First-principles data

crystal & case & theory & remark & binding energy Eb of the molybdenum 3d5/2 level with respect to the Fermi energy after calibration to one experimental line [eV] & Mo 3d5/2 relative binding energy (substrate line set to zero) [eV] \\
\hline
0.5 ML O(3-fold hollow)/Mo(110)-(2×1) & surface Mo atom (bonded to 2 O and 10 Mo, and to N of the adsorbate; 1.0 Å below the adsorbate-free surface's top heavy atom) beside intact adsorbed N2O, coverage 0.89 per nm² & RPBE ΔSCF on r²SCAN+rVV10 geometries & at best metastable, as a reacted form is lower & 228.39 & 0.49 \\